Calculated properties

At the rev-vdW-DF2 level, the surface reaction Hf(NH)I3* + H* ⟶ Hf(NH)I2* + HI* on the Hf/N-terminated HfN(100) slab (remark: freeing the products takes more than this barrier; a reactant or product has no intact minimum) shows a length of the breaking Hf-I bond in the transition state of 3.68 Å, a TS I···H distance (bond formation) of 1.81 Å, a ν_imag of the transition state (magnitude, slab frozen) of 51 1/cm, a net Bader charge on the adsorbate in the activated complex of -1.09 e and a zero-point energy correction to the forward activation energy of -0.05 eV.